Computed values

YAgVO4 [P4/nmm] was studied in PBE+U, where its largest single-site spin moment (m<sub>max</sub>) equals 0.330 Bohr magnetons.

Within GGA-PBEsol, a 2D sheet of MnBi<sub>2</sub>S<sub>4</sub> (-1% in-plane biaxial strain) is found to have a largest single-site spin moment (m<sub>max</sub>) of 4.243 Bohr magnetons, an E(ε) − E(0) of 1.785 meV atom⁻¹ and an avg. in-plane σ<sub>2D</sub> (tension > 0) of -1.371 N/m.